DFT results

reaction Ni(CH2CHCH2)(Cp)* → Ni(CH2CHCH)(Cp)* + H* on Al/Ni-terminated NiAl(110) precovered with 3.0 (Cp) per nm², A = 1.64 nm² by harmonic transition-state theory on RPBE//rev-vdW-DF2 (remark: the barrier may be too high, as the path starts above the reactants' lowest state; may be too fast, as any rise to the separated fragments isn't counted) → log10 of the reactive sticking coefficient at 300 °C, neglecting site blocking by the layer -29.2
the reaction IrCl(CO)3* → IrCl(CO)2* + CO* on Al/Ir-terminated IrAl(110) precovered with 15.6 Ir per nm², 1.02 nm² cell by harmonic transition-state theory on optB88-vdW//rev-vdW-DF2 (remark: the same calculation in rev-vdW-DF2 missed its lab check on clean surfaces' barriers; the barrier may be far too high, as the path may not begin at the reactant's lowest pose; may be too fast, as any rise to the separated fragments isn't counted) → reactive sticking coefficient at 300 °C (log10) 0.0
reaction SiH3N(CH3)2* → SiH2N(CH3)2* + H* on Si-terminated C54-TiSi2(111) precovered with 3.9 (Cp) per nm², A = 1.82 nm² by harmonic transition-state theory on optB88-vdW//rev-vdW-DF2 (remark: the same calculation in rev-vdW-DF2 missed its lab check on clean surfaces' barriers; the layer has a lower arrangement that the search missed; getting through the layer probably has a higher barrier; may be too fast, as any rise to the separated fragments isn't counted) → log10 of the reactive sticking coefficient at 300 °C, neglecting site blocking by the layer -8.3
reaction Rh(C2H4)2(acac)* → Rh(CH3C(O)CHC(CH2)O)(C2H4)2* + H* on Rh(111) precovered with 10.2 H per nm², 1.57 nm² cell, acac: acetylacetonate by harmonic transition-state theory on optB88-vdW//rev-vdW-DF2 (remark: the same calculation in rev-vdW-DF2 missed its lab check on clean surfaces' barriers; any barrier to entering the layer is left out; may be too fast, as any rise to the separated fragments isn't counted) → log10 of the reactive sticking coefficient at 300 °C, neglecting site blocking by the layer 0.0
the reaction ScCp2Cl* → ScCp2* + Cl* on Al/Sc-terminated Al3Sc(111) precovered with 10.3 Sc per nm², 2.03 nm² cell by harmonic transition-state theory on rev-vdW-DF2 (remark: this method missed its lab check on clean surfaces' barriers; the program warned about an electronic state; may be too fast, as any rise to the separated fragments isn't counted) → reactive sticking coefficient at 300 °C (log10) 0.0
Si₃H₈* → SiH₃SiH₂SiH₂* + H* on the Si-terminated NiSi₂(111) surface with 1.7 PF₃/nm² preadsorbed, A = 1.15 nm² by harmonic transition-state theory on RPBE//rev-vdW-DF2 (remark: only an estimate, as no saddle converged) → log10 of the reactive sticking coefficient at 300 °C, neglecting site blocking by the layer -12.8
the reaction Ru(Me-amd)2(CO)2* → Ru(Me-amd)(CO)2* + Me-amd* on Ru(10-15) precovered with 11.8 H per nm², 1.69 nm² cell, Me-amd: N,N'-dimethylacetamidinate by harmonic transition-state theory on optB88-vdW//rev-vdW-DF2 (remark: the same calculation in rev-vdW-DF2 missed its lab check on clean surfaces' barriers; the barrier may be far too high, as the path may not begin at the reactant's lowest pose; the saddle has no imaginary mode on a rigid slab; any barrier to entering the layer is left out; may be too fast, as any rise to the separated fragments isn't counted) → log10 of the reactive sticking coefficient at 300 °C, neglecting site blocking by the layer 0.0
loss of one F atom from adsorbed MoF₆ to the Mo(321) surface, leaving MoF₅* and F*, at a CO precoverage of 7.2 per nm², A = 1.11 nm² by harmonic transition-state theory on rev-vdW-DF2 (remark: this method missed its lab check on clean surfaces' barriers; the layer rearranges into a higher form than its reference, and a lower one may exist; may be too fast, as any rise to the separated fragments isn't counted) → log10 of the reactive sticking coefficient at 300 °C, neglecting site blocking by the layer 0.0
reaction Co(Me-amd)2* → Co(CH3NC(CH2)NCH3)(Me-amd)* + H* on Si-terminated CoSi2(111) precovered with 8.1 H per nm², 1.49 nm² cell, Me-amd: N,N'-dimethylacetamidinate by harmonic transition-state theory on r2SCAN+rVV10//rev-vdW-DF2 (remark: the same calculation in rev-vdW-DF2 missed its lab check on clean surfaces' barriers; the layer has a lower arrangement that the search missed; may be too fast, as any rise to the separated fragments isn't counted; may be bound too weakly, as this method favours another spin) → log10 of the reactive sticking coefficient at 300 °C, neglecting site blocking by the layer 0.0
reaction NiCp(NO)* → Ni(NO)* + (Cp)* on Ni/Si-terminated NiSi(111) precovered with 5.2 Cl per nm², A = 1.16 nm² by harmonic transition-state theory on RPBE//rev-vdW-DF2 (remark: the saddle has no imaginary mode on a rigid slab; the surface itself rearranges; the layer rearranges into a higher form than its reference, and a lower one may exist; the search may have missed a lower arrangement of the layer; a lower path may have been missed; DFT didn't follow the whole path; may be too fast, as any rise to the separated fragments isn't counted) → log10 of the reactive sticking coefficient at 300 °C, neglecting site blocking by the layer -28.0
the reaction Si2H6* → SiH3SiH2* + H* on Si-terminated PtSi(011) (axes b < a < c) precovered with 4.4 PF3 per nm², 1.58 nm² cell by harmonic transition-state theory on RPBE//rev-vdW-DF2 (remark: the layer has a lower arrangement that the search missed; the barrier may be too high, as the path starts above the reactants' lowest state; counts from the reactant's rearranged layer; the top may be too high, as its layer is in a higher form than the reactant's; the search may have missed a lower arrangement of the layer) → log10 of the reactive sticking coefficient at 300 °C, neglecting site blocking by the layer -24.8
Si₂Cl₆* → 2 SiCl₃* on Si-terminated NbSi₂(10-12) with 6.5 CH₃/nm² preadsorbed, A = 1.53 nm² by harmonic transition-state theory on RPBE//rev-vdW-DF2 (remark: the surface itself rearranges; the layer rearranges into a higher form than its reference, and a lower one may exist; may include a further rebuilding of the surface; any barrier to entering the layer is left out; may be too fast, as any rise to the separated fragments isn't counted; further bonds break past the saddle) → log10 of the reactive sticking coefficient at 300 °C, neglecting site blocking by the layer -38.3
reaction Mo((CH3)3CN)2(N(CH3)2)2* → Mo((CH3)3CN)2(CH3NCH2)(N(CH3)2)* + H* on Si-terminated tetragonal MoSi2(112) precovered with 3.6 I per nm², A = 1.65 nm² by harmonic transition-state theory on RPBE//rev-vdW-DF2 (remark: any barrier to entering the layer is left out; may be too fast, as any rise to the separated fragments isn't counted) → log10 of the reactive sticking coefficient at 300 °C, neglecting site blocking by the layer -36.3
the reaction chd* → cyclo[CH2CHCHCHCHCH]* + H* on Ir(111) precovered with 2.5 Me-amd per nm², 1.61 nm² cell, Me-amd: N,N'-dimethylacetamidinate, chd: 1,3-cyclohexadiene by harmonic transition-state theory on r2SCAN+rVV10//rev-vdW-DF2 (remark: the same calculation in rev-vdW-DF2 missed its lab check on clean surfaces' barriers; any barrier to entering the layer is left out; may be too fast, as any rise to the separated fragments isn't counted) → log10 of the reactive sticking coefficient at 300 °C, neglecting site blocking by the layer 0.0
reaction AlH3(N(CH3)3)* → AlH2(N(CH3)3)* + H* on Al-terminated Al3Ta(110) precovered with 7.2 Cl per nm², A = 1.4 nm² by harmonic transition-state theory on rev-vdW-DF2 (remark: this method missed its lab check on clean surfaces' barriers; the layer has a lower arrangement that the search missed; the surface itself rearranges; may include a further rebuilding of the surface; may be too fast, as any rise to the separated fragments isn't counted) → log10 of the reactive sticking coefficient at 300 °C, neglecting site blocking by the layer 0.0
elementary step SiH₃Cl* → SiH₃* + Cl* on the Ir-precovered (19.1 per nm²) Si-terminated IrSi(011) surface, axes b < a < c, A = 1.57 nm² by harmonic transition-state theory on rev-vdW-DF2 (remark: this method missed its lab check on clean surfaces' barriers; the path may rise further; only an estimate, as no saddle converged; may be too fast, as any rise to the separated fragments isn't counted; a reactant or product has no intact minimum; further bonds break past the saddle) → reactive sticking coefficient at 300 °C (log10) -0.2